Crystal & Case & Method & Remark & Result \\
\hline
clean (111) surface of aluminum & surface Al atom (bonded to 6 Al, and to Cl and Ta of the adsorbate; 0.3 Å above the adsorbate-free surface's top heavy atom) beside the adsorbed product of the step TaCl5 → TaCl4* + Cl*, adsorbed at a surface density of 0.91 × 10¹⁴ per cm² & RPBE ΔSCF on r²SCAN+rVV10 geometries & its lab check passed, but had no case like this; the product may have lower forms & Al 2p3/2 BE (vs. E$_{F}$, one-point calibration to experiment) 73.18 eV; aluminum 2p3/2 core-electron binding energy shift (ΔCEBE) from the same level in the substrate 0.54 eV \\
bare Mo(110) & Al atom (bonded to C, and to 3 Mo of the surface) of intact adsorbed AlHMe2, coverage 0.89 per nm² & PBEsol ΔSCF on r²SCAN+rVV10 geometries & its lab check passed, but had no case like this; partly dissociated, with a bond stretched by over 18%; its calibration, in a metal, may not carry over; at best metastable, as a reacted form is lower & Al 2p3/2 BE (vs. E$_{F}$, one-point calibration to experiment) 72.61 eV \\
bare α-Al$_{2}$O$_{3}$ (1$\bar{1}$02) substrate & surface Al atom (bonded to 5 O, and to S of the adsorbate; level with the adsorbate-free surface's top heavy atom) beside reacted EtSH (split into C2H5S (on Al) and H (on O)), adsorbed at a surface density of 0.82 × 10¹⁴ per cm² & PBEsol ΔSCF on r²SCAN+rVV10 geometries & its lab check passed, but had no case like this; its calibration, in a metal, may not carry over; other products may be lower & Al 2p3/2 core-level binding energy (CLBE, from the surface's pre-adsorption vacuum level, aligned to one measured peak) 78.71 eV \\
bare Ge(100) p(2×2) surface with tilted dimers & Al atom (bonded to 3 C, and to 2 Ge of the surface) of intact adsorbed AlMe3, adsorbed at a surface density of 0.78 × 10¹⁴ per cm² & r²SCAN ΔSCF on r²SCAN+rVV10 geometries & its lab check passed, but had no case like this; its calibration, in a metal, may not carry over; at best metastable, as a reacted form is lower & Al 2p3/2 core-level binding energy (CLBE, from the surface's pre-adsorption vacuum level, aligned to one measured peak) 78.40 eV \\